Computed values

| formula | system | method | remark | isotropic ²⁵Mg hyperfine coupling a [MHz] | axial ²⁵Mg hyperfine coupling b (A∥ = a + 2b) [MHz] |
|---|---|---|---|---|---|
| diamond (carbon) | Mg(C)–V(C) complex, charge -1, spin 3/2, about C2h symmetry, nucleus: Mg with 6 C at 2.06 to 2.09 Å, part of the defect, 2.08 Å from the atom with the most spin | r²SCAN on HSE06 geometries | the ground state is unsure; the isotropic part lacks core polarization | 7.01 | -1.80 |